DFT results

[transition-state theory on ωB97M-V//r2SCAN+rVV10] hydroxylated m-HfO₂(1̄11) (2.3 terminal OH/nm², 2.3 bridging OH/nm²), reaction O-H* + HfCl4 → O-HfCl3* + HCl at a full inhibitor layer of butanethiol (bound by BuSH + OH* → C4H9S* + H2O; 3.8 per nm²), less one molecule per cell,, 1.31 nm² supercell, gas pressure 10 Pa (remark: not checked against measurements; from a constrained structure, not a true saddle; with estimated vibrations): Arrhenius activation energy of the reaction from the adsorbed state at 250 °C = 0.81 eV, log10 of the first-order rate constant for reaction of the adsorbed species, in s⁻¹, at 250 °C = 5.3, log10 of the reverse rate constant in s⁻¹ at 250 °C = 12.4, log10 of the probability of reaction per gas-surface collision at 250 °C = 0.0
[transition-state theory on optB88-vdW//r2SCAN+rVV10] bare TiN(100) surface, reaction MoO2(acac)2 → C10H13MoO6* + H* (by C-H scission, on the surface's metal atoms; MoO2(acac)2 = bis(acetylacetonato)dioxomolybdenum) at a full inhibitor layer of aniline (bound by aniline → C6H6N* + ½ H2; 4.5 per nm²), 1.78 nm² supercell, gas pressure 10 Pa (remark: not checked against measurements; from a constrained structure, not a true saddle; its electronic state is in doubt; with estimated vibrations): Arrhenius activation energy of the reaction from the adsorbed state at 250 °C = 3.31 eV, log10 of the first-order rate constant for reaction of the adsorbed species, in s⁻¹, at 250 °C = -22.8, log10 of the probability of reaction per gas-surface collision at 250 °C = -34.2
[transition-state theory on HSE06-D3(BJ)//r2SCAN+rVV10] SiOCH, modeled as methylated amorphous SiO₂ with 2.8 Si-CH₃ and 1.4 OH per nm², reaction O-H* + Ir(MeCp)(chd) → O-Ir(chd)* + MeCpH (Ir(MeCp)(chd) = (1,3-cyclohexadiene)(methylcyclopentadienyl)iridium) at a full inhibitor layer of (dimethylamino)trimethylsilane (bound by SiMe3(NMe2) + H* → SiC3H9* + C2H7N; 0.7 per nm²), 1.45 nm² supercell, gas pressure 10 Pa (remark: not checked against measurements; one patch of a glass that a learned potential made; the slab may have a lower form; with estimated vibrations): Arrhenius activation energy of the reaction from the adsorbed state at 250 °C = 1.91 eV, log10 of the first-order rate constant for reaction of the adsorbed species, in s⁻¹, at 250 °C = -5.2, log10 of the reverse rate constant in s⁻¹ at 250 °C = 8.1, activation energy from the local Arrhenius slope for gaseous product desorption at 250 °C = 1.07 eV, lg(k_des/s⁻¹) for gaseous product desorption, T = 250 °C = 8.0, log10 of the probability of reaction per gas-surface collision at 250 °C = -17.3
[transition-state theory on optB88-vdW//r2SCAN+rVV10] bare W(110), reaction C2H5S* + H2O → C2H6S + OH* at a full inhibitor layer of diethyl sulfide (bound by Et2S → C2H5S* + C2H5*; 2.7 per nm²), 1.48 nm² cell, gas at 10 Pa (remark: r2SCAN+rVV10 missed its lab check on layers' densities and losses; the reference surface relaxed to a lower form): Arrhenius activation energy of the reaction from the adsorbed state at 250 °C = 0.54 eV, log10 of the first-order rate constant for reaction of the adsorbed species, in s⁻¹, at 250 °C = 5.5, log10 of the reverse rate constant in s⁻¹ at 250 °C = 11.2, activation energy from the local Arrhenius slope for gaseous product desorption at 250 °C = 1.42 eV, lg(k_des/s⁻¹) for gaseous product desorption, T = 250 °C = 4.7, log10 of the probability of reaction per gas-surface collision at 250 °C = -13.8
[transition-state theory on rev-vdW-DF2//r2SCAN+rVV10] clean Cu(111) surface, reaction [C6H6N]* + HfCp2Me2 → Me* + [C6H6N]Hf(C5H5)2Me (HfCp2Me2 = bis(cyclopentadienyl)dimethylhafnium) at a full inhibitor layer of aniline (bound by aniline → C6H6N* + ½ H2; 5.4 per nm²), less one molecule per cell,, 1.48 nm² supercell, gas pressure 10 Pa (remark: not checked against measurements; a surface atom is drawn up, over an unknown barrier; an inhibitor lifts off the surface, over an unknown barrier; from a constrained structure, not a true saddle; with estimated vibrations): Arrhenius activation energy of the reaction from the adsorbed state at 250 °C = 1.46 eV, log10 of the first-order rate constant for reaction of the adsorbed species, in s⁻¹, at 250 °C = -2.1, log10 of the reverse rate constant in s⁻¹ at 250 °C = 5.5, log10 of the probability of reaction per gas-surface collision at 250 °C = -16.1